DFT results

* Ba7PoS6 in R-3: r²SCAN+rVV10 crystal density 4.69 g cm⁻³, energy relative to the most stable decomposition products 34 meV per atom, cohesion energy 4.92 eV per atom
* Ti4CuAu3(100) surface in Pmma: r2SCAN surface formation energy 1.71 J/m2
* ZnBeAlPN4 in Pna21: DD-r²SCANH with spin-orbit coupling theoretical bandgap energy 6.68 eV
* Nb4W4CuHg in C2/m: r2SCAN formation energy per atom 0.02 eV per atom
* LiSm2SbO6 in P21/c: r2SCAN (remark: 4f moments left out) net magnetic moment μ 0.00 μB per atom
* t-AlF3: r2SCAN (remark: with most of the surface rearranged) elongation of the crystal's equilibrium form 1, degree of flatness of the equilibrium particle shape 1.02, proportion of the equilibrium particle surface occupied by the dominant facet type 40 %, average surface energy γ_avg of the Wulff particle 1.09 J/m2, formation energy at a particle size of 5 nm -3.747 eV per atom, equilibrium morphology sphericity 0.96
* LaPdGa6 in P4/mmm, (112) surface: r2SCAN work function 4.31 eV
* InS in P-6m2: r2SCAN ε_elec from r2SCAN 6.44
* Zn8Ti6V6N9(0001) surface in P-3: r2SCAN work function 4.33 eV
* scheelite-type YAsO4 in I41/a: r²SCAN, without spin-orbit coupling, averaged at 300 K, over all directions avg. m_h* 3.73 m0
* Y3Ge5Br in Pmmn: r²SCAN+rVV10 bulk modulus K 66 GPa
* YScCu2(111) surface in Fm-3m: r2SCAN surface formation energy 1.36 J/m2
* Hf3TiGe7TcF32 in P1: r²SCAN+rVV10 crystal density 4.70 g cm⁻³, energy relative to the most stable decomposition products 96 meV per atom, cohesion energy 4.96 eV per atom
* CsSc2ThTe2(0001) surface in P-3m1: r2SCAN surface formation energy 0.32 J/m2
* Nb5S8F2 in R3m, scheme: MBD-FI, parts: layers: HSE06+TS (on r²SCAN+rVV10's structures, with its gain from restacking) HSE06+TS exfoliation energy 15.7 meV/Å²
* ZnInGaO4 in P2/m: r²SCAN+rVV10 crystal density 6.44 g cm⁻³, energy relative to the most stable decomposition products 14 meV per atom, cohesion energy 4.62 eV per atom; vs observed: ZnInGaO4 (R-3m): density = 6.1 g/cm³ (single crystal, epitaxial film, X-ray reflectivity)